Rh self-diffusion along the Σ7 (321)[-111] symmetric tilt grain boundary in fcc Rh by r²SCAN (remark: this method missed its lab check) -> vacancy formation energy of Rh 1.08 eV, E^f_SIA (Rh) 1.77 eV
adsorbed Br atom on the bare (111) surface of iridium, areal density of adsorbates: 0.98 nm⁻² by vdW-DF2 (remark: the same calculation in r2SCAN+rVV10 missed its lab check) -> adsorption energy E_ads (negative = exothermic) -2.41 eV, adsorption energy referenced to half a gas-phase Br2 molecule -1.35 eV
ZnInGaO4 [R3m, #160], indium-site scandium (Sc_In), ordered structure, neutral defect, directionally averaged by r²SCAN + T-matrix and Boltzmann transport (remark: this method missed its lab check; the real, disordered material conducts heat much less well) -> defect concentration n_d that lowers κ_L by 10% at room temperature 2.3e+20 per cm³
cubic Sc2O3 [Ia-3], interstitial Al by r²SCAN with HSE06 band edges (remark: a lower state may be missing) -> highest stable charge state 3 e, q_min (lowest stable charge state) 0.00 e
amorphous In-Ga-Zn oxide (In:Ga:Zn = 4:1:1), O atom (bonded to 4 In; 3.56 Å from the defect) at an O vacancy (charge 0; the missing O was bonded to 2 In and 1 Ga; nearest metals In at 1.6 Å, In at 1.8 Å, Ga at 2.8 Å, In at 3.2 Å and In at 3.9 Å) by LAK on r²SCAN geometries (remark: such values missed their lab check; a learned potential made the glass; includes a lasting rearrangement of the glass) -> NQCC C_Q for ¹⁷O -2.54 MHz
Al2I6(cr), crystal of discrete molecules packed in P21/c, 2 f.u. in the primitive cell by rev-vdW-DF2 (remark: this method missed its lab check on differences between like compounds; melting and decomposition are ignored; a very soft mode may overstate the entropy and pressure; this functional's sublimation energies depend on the pseudopotentials) -> log₁₀[p_vap(25 °C)/Pa] -4.7, log₁₀[p_vap(125 °C)/Pa] 0.4, log₁₀[p_vap(175 °C)/Pa] 2.1, log₁₀[p_vap(225 °C)/Pa] 3.5, sublimation temperature at 1 Torr vapor pressure 448 K
interstitial Al in amorphous W2N, starting positions at the largest voids, after relaxation, mean over sites by r²SCAN (remark: this method missed its lab check; a learned potential made the glass; other atoms move most in some hops; the glass settled further at some sites; single hops understate the barrier to diffusion) -> migration barrier of the lowest-energy single hop, relative to its starting site 1.77 eV, transition-state solution energy for the easiest hop, relative to bulk aluminum 1.70 eV
single fluorine atom on the (111) face of aluminum by transition-state theory on RPBE with r²SCAN+rVV10's prefactor (remark: the same calculation in r2SCAN+rVV10 missed its lab check on barriers) -> rate constant k_hop(25 °C) per path, easiest direction 3.2e+07 s⁻¹, rate constant k_hop(100 °C) per path, easiest direction 3.1e+08 s⁻¹, rate constant k_hop(250 °C) per path, easiest direction 4.2e+09 s⁻¹, rate constant k_hop(400 °C) per path, easiest direction 1.8e+10 s⁻¹
Si DB with N_2O backbonding near the Si2N2O/Si(001) interface, 3.4 Å into the amorphous Si2N2O from interface 2, total charge 0, reaction: Si-H + H′2 → Si-H′ + HH′ by HISS (remark: one path at one site in one model; not checked against measurements) -> initial-state energy E_IS referenced to the isolated neutral passivated dangling bond and H2(g) 0.30 eV, energy at the top of the reaction barrier, taking the isolated uncharged passivated site plus H2 in vacuum as zero 2.92 eV, final-state energy relative to the isolated neutral passivated site and gas-phase H2 0.30 eV
Ru2Si [Pnma, #62] by PBEsol + Boltzmann transport (remark: the same calculation in r2SCAN missed its lab check; the mean free path is too short for Boltzmann transport to be reliable) -> ρ_ph along the a axis at 673 K 121 uOhm cm, phonon-limited electrical resistivity along b at 673 K 60.2 uOhm cm, c-axis phonon-limited resistivity at 673 K 108 uOhm cm, directionally averaged electron-phonon resistivity at 673 K 87.9 uOhm cm
bixbyite In2O3 [Ia-3], C on O's site, charge -1, 1 unpaired electron, no free-carrier scattering, 1e20 defects/cm³ by HSE06 (partly with r²SCAN force constants) + T-matrix and Boltzmann transport (remark: the same calculation in r2SCAN missed its lab check on dopants that give free carriers; leaves out scattering by the defect's spin or reorientation; the change in the bonds probably reaches beyond the atoms calculated) -> κ_L (300 K, defect mass perturbation only) 12.8 W/mK
Si3H8 adsorbate on Si-terminated TaSi2(10-12) bearing 6.5 I atoms nm⁻², cell cross-section 1.53 nm^2 by rev-vdW-DF2 (remark: the search may have missed a lower arrangement of the layer; a rough estimate, and no saddle) -> energy required to push the molecule through the adsorbed layer, relative to the gas 1.30 eV
transition state of the gas-phase silylation Ru(CH3)Cp(CO)2 + SiH4 → Ru(SiH3)Cp(CO)2 + CH4, singlet reaction channel by ωB97X-D3(BJ) -> imaginary frequency ν‡ (absolute value) 205 1/cm, length of the additional Ru-H bond between the two reactants 1.57 angstrom, Mayer bond order of the additional Ru–H bond between the two reactants 0.57, sum of Hirshfeld atomic charges Σq over the fragment from reactant 1 0.05 e
α-cristobalite SiO2(101) with 4.9 single silanols per nm², C atom (in a molecule with no bond to the surface; bonded to H, C and N; one of 2 alike) of intact adsorbed imidazole, coverage 0.61 per nm² by r²SCAN on r²SCAN+rVV10 geometries -> ground-state partial charge on C from Bader analysis 0.43 e, Bader charge of C with the core hole (hole charge included) -0.77 e, Bader electrons gained by the adsorbate upon core-hole creation (overestimates the charge transfer) 0.08, CLS_max − CLS_min for C 1s over like atoms (initial state) 0.25 eV
(Zn, Ti)-codoped w-Al0.67Sc0.33N with Zn on 4.17% and Ti on 4.17% of cation sites, single-domain, fully relaxed Al28Sc16Ti2Zn2N48 supercell, one special quasi-random structure by PBEsol (remark: the same calculation in r2SCAN+rVV10 missed its lab check) -> 33 component of the piezoelectric strain tensor d 39.3 pm/V, 31 component of the piezoelectric strain tensor d -13.8 pm/V, 15 component of the piezoelectric strain tensor d -2.5 pm/V, film piezoelectric modulus d33,f under substrate clamping, along c 17.35 pm/V
lanthanum–gold neutral-atom pair in isolation, lowest-energy state found, with respect to the isolated atoms by scalar-relativistic PBE0 (remark: not checked against measurements) -> interaction energy ΔE_int at 1.5 Å 34.28 eV, interaction energy ΔE_int at 1.6 Å 21.42 eV, interaction energy ΔE_int at 1.8 Å 7.605 eV, interaction energy ΔE_int at 2 Å 1.443 eV, interaction energy ΔE_int at 2.2 Å -1.279 eV, interaction energy ΔE_int at 2.4 Å -2.562 eV
a-InGaZnO (In:Ga:Zn = 3:1:2), In atom (bonded to 5 O and 1 H; to 6 O without the defect; 2.29 Å from the defect) at an O vacancy holding two H (charge +2; as one H on metal and a hydroxyl; the missing O was bonded to 2 In and 1 Ga; nearest metals In at 2.1 Å, In at 2.4 Å, Ga at 2.4 Å, Ga at 3.2 Å and Zn at 3.5 Å) by LAK on r²SCAN geometries (remark: such values missed their lab check, which had only other elements; a learned potential made the glass) -> C_Q(¹¹⁵In) -218 MHz
Σ31 (7-32)[11-2] symmetric tilt grain boundary in diamond-cubic Si by r²SCAN (remark: not checked against measurements; may depend on the cell's size) -> W_sep (work of separation) 2.47 J/m^2
sulfur–thallium neutral-atom pair in isolation, lowest-energy state found, with respect to the isolated atoms by scalar-relativistic CCSD(T) (remark: not checked against measurements) -> interaction energy ΔE_int at 0.5 Å 1859.8 eV, interaction energy ΔE_int at 0.6 Å 1053.9 eV, interaction energy ΔE_int at 0.7 Å 632.1 eV, interaction energy ΔE_int at 0.8 Å 382.4 eV, interaction energy ΔE_int at 0.9 Å 234.8 eV
surface step SiI* + H* → HI* + Si* over Si-terminated MoSi2(112) (tetragonal phase) by harmonic transition-state theory on rev-vdW-DF2 (remark: this method missed its lab check on barriers; only an estimate, as no saddle converged) -> log10 k_b (s⁻¹ per site, unit coverages) at 300 °C 12.1
reaction Mo(CH2CHCH2)Cp(CO)2* → Mo(CH2CHCH)Cp(CO)2* + H* on Mo(110) precovered with 11.4 H per nm², cell cross-section 1.75 nm^2 by harmonic transition-state theory on RPBE//rev-vdW-DF2 (remark: an adsorbed state may be short-lived; may be too fast, as any rise to the separated fragments isn't counted) -> log10 of the forward rate constant in s⁻¹ at 200 °C 10.4, log10 of the forward rate constant in s⁻¹ at 300 °C 10.8, log10 of the forward rate constant in s⁻¹ at 400 °C 11.2
the reaction TiF4* + AlCl2* → AlCl2F* + TiF3* on Al-terminated Al3Ti(110) by RPBE//rev-vdW-DF2 -> activation barrier with respect to the separately adsorbed reactants 0.62 eV
free-standing (001) slab of tetragonal (P42/nmc) ZrO2 with 6 cation layers, indexing cell: 3.6 × 3.6 × 5.2 Å, surface substitution: 3 O by 2 N, substitutions per face: 1 per 26 Å² cell by r²SCAN+rVV10 (remark: not checked against measurements; it may have no barrier to the lower form; only metastable) -> CN_eff (cation layer 1 from the surface, two-face average) 4.2, CN_eff (cation layer 2 from the surface, two-face average) 6.7, CN_eff (cation layer 3 from the surface, two-face average) 6.7
free-standing (101) slab of tetragonal (P42/nmc) HfO2 with 5 cation layers, indexed in a 3.6 × 3.6 × 5.2 Å basis, double-sided HF adsorption, 4 per side per 45 Å² cell by one-shot HSE06 on r²SCAN+rVV10 orbitals and geometries (remark: not checked against measurements; it may have no barrier to the lower form; sensitive to the arrangement of H; only metastable; the k-mesh can miss a band edge) -> ionisation potential referenced to the higher of the two faces' vacuum levels 7.41 eV, ionization potential (IP) at the face with the lower vacuum level 7.35 eV, χ (face with higher E_vac) 1.01 eV, EA (lower-vacuum-level face) 0.95 eV, calculated bandgap (counting any surface states) 6.4 eV
transition state for conversion of BCl3 and (CH3)2NNH2 into BCl2NHN(CH3)2 and HCl by homogeneous vapor-phase protonolysis, singlet reaction channel by ωB97X-D3(BJ) -> imaginary frequency ν‡ (absolute value) 769 1/cm, sum of Hirshfeld atomic charges Σq over the fragment from reactant 1 -0.30 e
beta-Si3N4 [P63/m, #176], hydrogen–vacancy defect pair (H_i–V_N), charge -3, Cs symmetry, local vibrational mode: the highest of 2, mainly a stretch of Si-H by r²SCAN -> harmonic frequency shift on replacing the defect's hydrogen with deuterium -499.7 1/cm, ratio of harmonic wavenumbers before and after replacing the H atom in the defect with deuterium 1.394, ²⁸Si→³⁰Si isotope shift of the harmonic frequency for one Si atom 1.56 Å from the defect's H -1.3 1/cm
gaseous Ru(acac)(CO)2, name: (acetylacetonato)dicarbonylruthenium by binary-encounter-Bethe (BEB) theory on Hartree-Fock orbitals with an ωB97M-V threshold (remark: not checked against measurements; Hartree-Fock's electronic state may differ from DFT's) -> ionization rate constant K_iz for Maxwellian electrons at T_e = 2 eV 5.4e-16 m³/s, ionization rate constant K_iz for Maxwellian electrons at T_e = 3 eV 4e-15 m³/s, ionization rate constant K_iz for Maxwellian electrons at T_e = 5 eV 2.6e-14 m³/s, ionization rate constant K_iz for Maxwellian electrons at T_e = 10 eV 1.4e-13 m³/s
Mg substituting for Ti in amorphous Ti42Si8N50, mean value over the sites sampled by PBEsol on r²SCAN geometries (remark: not checked against measurements; a learned potential made the glass; some hops don't start from their lowest state; sites were chosen for an easy hop of the host's atom) -> migration energy for exchange with a neighbouring Ti vacancy 0.52 eV
a Si vacancy with added 3 H near the interface of SiO2 on the polar faces of 4H-SiC, 3.2 Å into the 4H-SiC from interface 1, the Si face, (0001), of 4H-SiC against SiO2 by HSE06 (remark: one site in one model; the defect moves or rebonds away from this site; not checked against measurements) -> reaction energy ΔE for passivation with H2 molecules as the atom reservoir (ΔE < 0 if exothermic, E_F at midgap in 4H-SiC) -5.03 eV
hydrogen-passivated germanium (001) surface with 2×1 periodicity, reaction SiH2(g) + H* → SiH3* (insertion in a surface bond) at a surface Sn atom next to Ge, periodic surface cell, 2.56 nm² by HSE06-D3(BJ)//r²SCAN+rVV10 (remark: not checked against measurements; a structure isn't fully relaxed) -> reaction energy relative to the separated reactants -3.19 eV
Ruddlesden–Popper (RP) compound Sr3Ti2O7, (001) film biaxially strained by 0%, I4/mmm structure, indexed on the parent RP cell with a ≤ b, single domain, clamped at constant strain, 0 K by PBEsol (remark: the same calculation in r2SCAN+rVV10 missed its lab check) -> directionally averaged static relative permittivity ε_r 139, out-of-plane static dielectric constant 29.4, static relative permittivity along the a axis 194, total (electronic + ionic) dielectric constant along b 194, static ε_r along c 29.4
interstitial Rh in fluorinated silica glass (SiOF) containing 7% F, charge q = -1, E_F − E_VBM = E_g/2, mean of the per-cell minimum-energy sites by PBEsol on r²SCAN geometries (remark: not checked against measurements; the glass is a bond-switching model) -> E_sol (ref. bulk Rh) 5.64 eV, E_sol vs. isolated Rh atom -1.03 eV